We ran r2SCAN on cubic GaAs (F-43m, cubic) ((111) biaxial tension, equal in-plane strains, zero out-of-plane normal stress) and found that its E_strain at 12% biaxial strain is 254.4 meV/atom, its E_strain at 14% biaxial strain is 327.7 meV/atom, its E_strain at 16% biaxial strain is 405.0 meV/atom, its E_strain at 18% biaxial strain is 485.1 meV/atom, its E_strain at 20% biaxial strain is 566.9 meV/atom and its E_strain at 22% biaxial strain is 649.5 meV/atom. When hexagonal AlN (P63mc, hexagonal) (wurtzite-type, stretched along [10-10] with transverse and shear stresses relaxed to zero) is calculated with r2SCAN, the elastic strain energy per atom under a tensile strain of 15% is 221.2 meV/atom and the elastic strain energy per atom under a tensile strain of 15.6% is 237.0 meV/atom. When an ordered alloy with Ge substituting for 1 of 32 Si atoms in Si (Fd-3m, cubic) (neutral Si31Ge supercell, space group I-43m, uniaxial tension along [111], all other stress components relaxed) is calculated with r2SCAN, the elastic strain energy per atom under a tensile strain of 15% is 221.0 meV/atom, the elastic strain energy per atom under a tensile strain of 17.5% is 284.8 meV/atom, the elastic strain energy per atom under a tensile strain of 20% is 349.2 meV/atom and the elastic strain energy per atom under a tensile strain of 22.5% is 412.3 meV/atom.